Computed values

| Formula | Symmetry | System | Functional | Remark | avg. 1NN radial relaxation around the defect (+ outward, − inward) [Å] | Maximum displacement of a host atom from its unrelaxed position [Å] |
|---|---|---|---|---|---|---|
| CdSnSe₂ | P1̄, No. 2 | neutral Sn monovacancy (site 1 of 2), simulation box of 24 atoms | r2SCAN | - | 0.077 | 0.200 |
| ordered Hf₀.₅Zr₀.₅Ni₂ | F4̄3m, No. 216 | neutral Hf monovacancy, simulation box of 24 atoms | r2SCAN | - | -0.059 | 0.515 |
| ZrTi₃C₂S₂ | P3m1, No. 156 | neutral Zr monovacancy, simulation box of 32 atoms | r2SCAN | - | 0.073 | 0.084 |
| Zr2MoAu | P4/mmm | neutral Mo-on-Zr antisite, 32-atom cell | r2SCAN | - | -0.047 | 0.073 |
| Cs₂SnHg₂Te₄ | P1̄, No. 2 | neutral Hg on the Sn site, simulation box of 36 atoms | PBEsol | - | 0.013 | 0.921 |
| Cd8S3Se5 | P3m1 | neutral S vacancy (site 3 of 3), 48-atom cell | HSE06 | - | -0.318 | 0.778 |
| WTi₃Mo₂C₆ | C2/m, No. 12 | neutral C monovacancy (next to 1 Mo, 3 Ti and 2 W), simulation box of 36 atoms | r2SCAN | - | 0.100 | 0.115 |
| TiNb₃C₂N₂ | I4/mmm, No. 139 | neutral C on the N site, simulation box of 32 atoms | r2SCAN | - | -0.043 | 0.065 |
| Ca₄MgSe₅ | R3̄m, No. 166 | neutral Mg on the Ca site (site 2 of 2), simulation box of 30 atoms | r2SCAN | - | -0.109 | 0.127 |
| ordered Cd₀.₇₅Zn₀.₂₅Se | Pm, No. 6 | neutral Cd monovacancy (site 3 of 3), simulation box of 32 atoms | r2SCAN | - | -0.193 | 0.276 |
| ordered Mg₀.₁₂₅Zn₀.₈₇₅O | C2, No. 5 | neutral O monovacancy (site 4 of 4), simulation box of 32 atoms | r2SCAN | - | -0.161 | 0.241 |
| Y₂PtZn₃ | Pmm2, No. 25 | neutral Zn monovacancy (next to 3 Zn), simulation box of 24 atoms | r2SCAN | - | 0.010 | 0.129 |
| NaInGe | F-43m | neutral In vacancy, 24-atom cell | r2SCAN | - | 0.105 | 0.153 |
| InAl₄As₄Sb | R3m, No. 160 | neutral As on the Sb site, simulation box of 40 atoms | r2SCAN | - | -0.132 | 0.153 |
| Ta₄FePt | P4/mcc, No. 124 | neutral Pt monovacancy, simulation box of 24 atoms | r2SCAN | - | -0.045 | 0.072 |
| Ti₃TaC | C2/m, No. 12 | neutral Ti monovacancy (13-fold site), simulation box of 30 atoms | r2SCAN | - | 0.007 | 0.147 |
| Al₇P₆As | Imm2, No. 44 | neutral Al monovacancy (site 2 of 4), simulation box of 28 atoms | PBEsol | - | -0.097 | 0.227 |
| Pd₂S₃ | Pmmn, No. 59 | neutral Pd monovacancy, simulation box of 30 atoms | r2SCAN+D3(BJ) | - | 0.060 | 0.144 |
| Ca2Rh3CuSb4 | P-4m2 | neutral Sb vacancy (site 1 of 3), 30-atom cell | r2SCAN | - | 0.000 | 0.172 |
| Mo₂CoAl₉ | P1, No. 1 | neutral Al monovacancy (site 5 of 5), simulation box of 36 atoms | r2SCAN | - | -0.039 | 0.139 |
| ordered Ge₀.₂₅Si₀.₇₅ | P4̄m2, No. 115 | neutral Ge monovacancy (site 1 of 2), simulation box of 48 atoms | r2SCAN | doubtful: a label or description may not fit the structure that was computed | -0.641 | 2.448 |
| PdNi7Ge2Si6 | Pm | neutral Ni vacancy (next to 2 Ni, 2 Pd and 6 Si), 32-atom cell | r2SCAN | - | -0.039 | 0.126 |
| BaAgCuSb₂ | P4/nmm, No. 129 | neutral Sb monovacancy (4-fold site), simulation box of 30 atoms | r2SCAN | - | 0.187 | 0.205 |
| RhAg7 | Fm-3m | neutral Rh vacancy, 32-atom cell | r2SCAN | - | -0.002 | 0.003 |